First-principles data

According to r²SCAN+U, GdNi3O6 (P21/c) has a density of 6.09 g/cm^3.

At the r²SCAN+rVV10 level, SbTe3 (C2/m) shows a density of 6.22 g/cm^3, a formation energy ΔE_cp relative to the most competing phases of 24 meV per atom, an energy of cohesion of 2.63 eV/atom and a N(E_F) of 0.27 per eV per atom.

At the r²SCAN+U level, orthorhombic MgVO2 (Pmmn, orthorhombic) shows a density of 4.59 g/cm^3 and a formation energy ΔE_cp relative to the most competing phases of 5 meV per atom.

At the r²SCAN level, monoclinic Lu2RuO5 (C2/m, monoclinic) shows a density of 8.82 g/cm^3, a formation energy ΔE_cp relative to the most competing phases of 19 meV per atom and an energy of cohesion of 6.50 eV/atom.

According to r²SCAN, cubic Ba2ScOsO6 (Fm-3m, cubic) has a density of 7.41 g/cm^3 and an energy of cohesion of 6.12 eV/atom.

According to r²SCAN+rVV10, monoclinic La2GeTe4 (Cc, monoclinic) has a density of 6.37 g/cm^3, a formation energy ΔE_cp relative to the most competing phases of 51 meV per atom and an energy of cohesion of 4.57 eV/atom.

According to r²SCAN, ScOsO4 (I41md) has a density of 7.25 g/cm^3, a formation energy ΔE_cp relative to the most competing phases of -8 meV per atom and an energy of cohesion of 6.17 eV/atom.

According to r²SCAN, cubic Ti2Co3CuAl2 (Pn-3m, cubic) has a density of 6.41 g/cm^3, a formation energy ΔE_cp relative to the most competing phases of 34 meV per atom, an energy of cohesion of 4.83 eV/atom and a N(E_F) of 0.46 per eV per atom.

At the r²SCAN level, La2ZnIn (Fm-3m) shows a density of 6.48 g/cm^3, a formation energy ΔE_cp relative to the most competing phases of 31 meV per atom, an energy of cohesion of 3.41 eV/atom and a N(E_F) of 0.96 per eV per atom.

At the r²SCAN level, Ni3Mo2N4 (R-3m) shows a density of 6.30 g/cm^3, a formation energy ΔE_cp relative to the most competing phases of 213 meV per atom, an energy of cohesion of 5.01 eV/atom and a N(E_F) of 0.67 per eV per atom.

At the r²SCAN level, monoclinic TiGe2O6 (C2/c, monoclinic) shows a density of 4.15 g/cm^3, a formation energy ΔE_cp relative to the most competing phases of 51 meV per atom and an energy of cohesion of 5.55 eV/atom.

At the r²SCAN+rVV10 level, trigonal CuMgNiCoSe4 (P3m1, trigonal) shows a density of 5.67 g/cm^3, a formation energy ΔE_cp relative to the most competing phases of 72 meV per atom, an energy of cohesion of 3.88 eV/atom and a N(E_F) of 0.25 per eV per atom.

According to r²SCAN+U, orthorhombic MnScTiO5 (P2_12_12_1, orthorhombic) has a density of 4.34 g/cm^3 and a formation energy ΔE_cp relative to the most competing phases of 10 meV per atom.

At the r²SCAN level, monoclinic Ca2HfRuO6 (Cc, monoclinic) shows a density of 6.29 g/cm^3, a formation energy ΔE_cp relative to the most competing phases of 17 meV per atom and an energy of cohesion of 6.23 eV/atom.

According to r²SCAN+rVV10, monoclinic ZrTa2O7 (Cm, monoclinic) has a density of 6.66 g/cm^3, a formation energy ΔE_cp relative to the most competing phases of 63 meV per atom and an energy of cohesion of 7.53 eV/atom.

At the r²SCAN level, tetragonal MgTa2N4 (P4_12_12, tetragonal) shows a density of 8.60 g/cm^3, a formation energy ΔE_cp relative to the most competing phases of 29 meV per atom and an energy of cohesion of 6.52 eV/atom.

According to r²SCAN+rVV10, monoclinic Ga2Sn2O3 (P2/m, monoclinic) has a density of 6.14 g/cm^3, a formation energy ΔE_cp relative to the most competing phases of 172 meV per atom, an energy of cohesion of 4.44 eV/atom and a N(E_F) of 0.12 per eV per atom.

At the r²SCAN level, orthorhombic VCuSi (Pnma, orthorhombic) shows a density of 6.23 g/cm^3, a formation energy ΔE_cp relative to the most competing phases of 59 meV per atom, an energy of cohesion of 4.73 eV/atom and a N(E_F) of 0.29 per eV per atom.

At the r²SCAN+U level, tetragonal Mg7Ni2Mn7O16 (P-42m, tetragonal) shows a density of 4.80 g/cm^3 and a formation energy ΔE_cp relative to the most competing phases of 30 meV per atom.

At the r²SCAN level, monoclinic FeCoSi2 (P2_1, monoclinic) shows a density of 6.63 g/cm^3, a formation energy ΔE_cp relative to the most competing phases of -12 meV per atom, an energy of cohesion of 5.08 eV/atom and a N(E_F) of 0.14 per eV per atom.

Experiment gives IrO2 (P42/mnm) a density of 11.655 g/cm³. Experiment gives IrO2 (tetragonal, P42/mnm) a cohesive energy of 4.6736 eV per atom (0 K). According to r²SCAN+rVV10, IrO2 (Pbcn) has a density of 11.93 g/cm^3, an energy of cohesion of 5.33 eV/atom and a N(E_F) of 0.664 per eV per atom.

When KCN (cubic, Fm-3m) is measured, the density is 1.56 g/cm³ (298 K). At the r²SCAN level, triclinic potassium cyanide (KCN) (P1, triclinic) shows a density of 1.97 g/cm^3, a formation energy ΔE_cp relative to the most competing phases of 133 meV per atom and an energy of cohesion of 4.78 eV/atom.

At the r²SCAN+U level, Ca3ZnCoO6 (C2/c) shows a density of 4.41 g/cm^3 and a formation energy ΔE_cp relative to the most competing phases of 68 meV per atom.

At the r²SCAN+rVV10 level, LaBiSbO6 (P21/c) shows a density of 7.52 g/cm^3 and a formation energy ΔE_cp relative to the most competing phases of 13 meV per atom.

At the r²SCAN level, Li2Ti2Tc2O9 (P-3c1) shows a density of 4.87 g/cm^3 and an energy of cohesion of 5.80 eV/atom.

According to r²SCAN, trigonal MgHfZn2 (P3, trigonal) has a density of 7.91 g/cm^3, a formation energy ΔE_cp relative to the most competing phases of 26 meV per atom, an energy of cohesion of 2.94 eV/atom and a N(E_F) of 0.44 per eV per atom.

At the r²SCAN+rVV10 level, TiMnAuP (P21/m) shows a density of 9.70 g/cm^3, a formation energy ΔE_cp relative to the most competing phases of 62 meV per atom, an energy of cohesion of 4.73 eV/atom and a N(E_F) of 0.29 per eV per atom.

At the r²SCAN+rVV10 level, monoclinic Sc2VTe5 (C2/c, monoclinic) shows a density of 5.67 g/cm^3, a formation energy ΔE_cp relative to the most competing phases of 124 meV per atom and an energy of cohesion of 4.22 eV/atom.

According to r²SCAN, rhombohedral MoCo3Ni3 (R3, rhombohedral) has a density of 9.43 g/cm^3, a formation energy ΔE_cp relative to the most competing phases of 94 meV per atom, an energy of cohesion of 4.76 eV/atom and a N(E_F) of 0.67 per eV per atom.

According to r²SCAN+rVV10, monoclinic HgBeO2 (P2_1, monoclinic) has a density of 8.53 g/cm^3, a formation energy ΔE_cp relative to the most competing phases of 58 meV per atom and an energy of cohesion of 4.26 eV/atom.

At the r²SCAN level, BaGa2GeTe5 (Ima2) shows a density of 5.30 g/cm^3, a formation energy ΔE_cp relative to the most competing phases of 25 meV per atom and an energy of cohesion of 3.28 eV/atom.

At the r²SCAN level, monoclinic Sr2ZnI6 (Pc, monoclinic) shows a density of 4.03 g/cm^3, a formation energy ΔE_cp relative to the most competing phases of 23 meV per atom and an energy of cohesion of 2.92 eV/atom.